Simulation summary

WC predicts that monoclinic WGeSi (C2/m) has an electronic DOS in a window of about ±0.2 eV centered on the Fermi energy of 0.189 states/eV per atom.
DFT (PBEsol) predicts that the orthorhombic FeCoPt$_2$(110) surface (Pmmm) (thickness t = 6.6 Å) has an electronic DOS in a window of about ±0.2 eV centered on the Fermi energy of 1.038 states/eV per atom, a spin polarisation of the electronic states near the Fermi level of -61.62 % and a maximum site-projected spin moment of 3.103 Bohr magnetons.
DFT (PBE) gives the trigonal Co$_2$Pd(11-20) surface (P-3m1) (thickness t = 6.4 Å) an electronic DOS in a window of about ±0.2 eV centered on the Fermi energy of 0.972 states/eV per atom, a spin polarisation of the electronic states near the Fermi level of -62.52 % and a maximum site-projected spin moment of 1.917 Bohr magnetons.
PBEsol+D3(BJ) predicts that the (001) surface of Cu (Fm-3m) (5.5 Å film) has an electronic DOS in a window of about ±0.2 eV centered on the Fermi energy of 0.279 states/eV per atom.
DFT (PBEsol) gives the orthorhombic TiNiSi$_2$(100) surface (Pmmn) (thickness t = 7.7 Å) an electronic DOS in a window of about ±0.2 eV centered on the Fermi energy of 0.551 states/eV per atom.
DFT (PBEsol) gives orthorhombic IrPtSi$_2$ (Pmc2$_1$) an electronic DOS in a window of about ±0.2 eV centered on the Fermi energy of 0.146 states/eV per atom.
DFT (r2SCAN) predicts that the hexagonal Fe$_3$Sn(0001) surface (P6$_3$/mmc) (thickness t = 6.4 Å) (remark: doubtful) has an electronic DOS in a window of about ±0.2 eV centered on the Fermi energy of 0.834 states/eV per atom and a spin polarisation of the electronic states near the Fermi level of -59.71 %.
DFT (LDA) predicts that the Bi-I(0001) surface (thickness t = 15.3 Å) (remark: doubtful) has an electronic DOS in a window of about ±0.2 eV centered on the Fermi energy of 0.136 states/eV per atom.